ZnSnBr6, sheet | DFT (PBE) | electron band mass: 1.09 m₀
Sc2ZrGeO7 (space group Cmc21) | DFT (PBEsol) (remark: doubtful: it includes the strain energy of another functional's geometry) | enthalpy of formation: -2.88 eV/atom